First-principles data

## Sr3MgGe2 (Ibam), (011) surface, ending in Ge over Sr
r²SCAN results
E − E<sub>VBM</sub> of occupied surface states: 0.15 eV
depth of empty surface states below the conduction band minimum: 0.28 eV
isotropic part of the surface stress tensor (positive for tension): 0.1 N/m

## orthorhombic GeS2 (Fdd2), As on Ge's site, site 8a at 0 0 0
r2SCAN+rVV10 with HSE06 band edges results
luminescence band width at 300 K for capture of an electron by the defect with charge +1: 0.55 eV

## Ba<sub>3</sub>VNbO<sub>8</sub> (R-3m, no. 166), random mixed crystal
HSE06 results
theoretical band gap including spin-orbit coupling: 5.52 eV

## Cd4TeSeS2 (I-42m, #121), Fe_Cd
r2SCAN+rVV10 with HSE06 band edges results
no-phonon line energy for electron trapping by the defect in charge state +1: 0.84 eV
relaxation energy for electron capture in charge state +1: 0.24 eV
average phonon energy for electron capture in charge state +1: 26 meV
lower-bound estimate of the Huang–Rhys parameter S for electron trapping in charge state +1: 9.2
classical barrier for electron capture by multiphonon emission at a center of charge +1: 0.39 eV
PL band maximum ħω_max for radiative capture of a CBM electron in charge state +1: 0.61 eV

## tetragonal SrPdF<sub>4</sub> (I4/mcm, no. 140), (112)-oriented surface, terminated by F over 2 F, from the bulk band edges
r²SCAN results
EA: 4.4 eV

## C6H5Cl2NaO4S (P21/c), C vacancy, site 4e at 0.42 0.07 0.75, in equilibrium with the phases into which the crystal would decompose
r2SCAN+rVV10 with HSE06 band edges results
remark: further charges may be stable
formation energy with the Fermi level at midgap: 0.62 eV

## ilmenite LiNbO<sub>3</sub>, C on the O site
r2SCAN with HSE06 band edges results
ZPL energy for hole capture by the -2 charge state: 3.33 eV
Franck–Condon relaxation energy on hole trapping by the -2 charge state: 1.06 eV
mean phonon energy E<sub>ph</sub> for capture of a hole by the -2 charge state: 70 meV
Huang–Rhys factor (lower bound) for hole capture in the -2 charge state: 15.1
classical nonradiative hole-trapping barrier (defect charge -2 before capture): 1.22 eV
luminescence band maximum for radiative capture of a hole by the defect with charge -2: 2.27 eV

## orthorhombic ZnSiN<sub>2</sub>, N monovacancy, site at 0.11 0.15 0.41, multiplicity 4, Wyckoff letter a
r2SCAN with HSE06 band edges results
remark: further charges may be stable
no. of unpaired e⁻ (charge +3): 0.00
no. of unpaired e⁻ (charge +1): 0.00
no. of unpaired e⁻ (charge 0): 1
no. of unpaired e⁻ (charge -1): 0.00
no. of unpaired e⁻ (charge -2): 1

## BaMgO2 (Cmcm), interstitial O
HSE06 results
remark: further charges may be stable
charge-state transition level (0/-) referenced to the VBM: 2.95 eV
charge-state transition level (0/-) under the CBM: 1.74 eV
charge-state transition level (-/2-) referenced to the VBM: 3.24 eV
charge-state transition level (-/2-) under the CBM: 1.45 eV

## triclinic TeSe (P1, no. 1), Br on the Se site, 1a (0.5, 0.23, 0.68), allowed μ<sub>i</sub> giving the lowest defect ΔH<sub>f</sub>
r2SCAN+rVV10 with HSE06 band edges results
remark: further charges may be stable
formation energy with the Fermi level at midgap: 1.19 eV

## orthorhombic Ba<sub>2</sub>FeNi<sub>2</sub>N<sub>2</sub> (Cmce, no. 64), (001)-oriented surface, terminated by half a layer of Fe over Ba
r²SCAN results
Δz of surface Fe (positive away from the slab center): -0.22 Å

## c-Na<sub>3</sub>PSe<sub>4</sub>, (110)-oriented surface, terminated by half a layer of Na over Se
r²SCAN results
isotropic part of the surface stress tensor (positive for tension): 0.5 N/m

## monoclinic Lu(SeO<sub>3</sub>)F (P2<sub>1</sub>/m, no. 11), F-on-O antisite, 2e site, x = 0.08, y = 0.25, z = 0.47, in the growth limit that most favours the defect
r2SCAN with HSE06 band edges results
defect formation energy at the valence band maximum (q = +1): -0.82 eV
defect formation energy at the valence band maximum (q = 0): 1.42 eV
defect formation energy at the valence band maximum (q = -1): 4.67 eV

## TiV<sub>3</sub>O<sub>7</sub> (P1, no. 1), random mixed crystal
r2SCAN+U results
mixing energy: -26.1 meV atom⁻¹
alloy interaction parameter: -0.382 eV per shared site
total spin moment per atom: 0.45 Bohr magnetons per atom
ρ: 4.57 g/cm³
excess volume relative to Vegard's law: 0.0 %

## orthorhombic BiNbO<sub>4</sub>
r²SCAN results
heat of formation: -2.3 eV per atom

## tetragonal La<sub>3</sub>Ag (P4/mmm, no. 123), (102)-oriented surface, terminated by La over LaAg
r²SCAN results
specific surface energy: 0.7 J m⁻²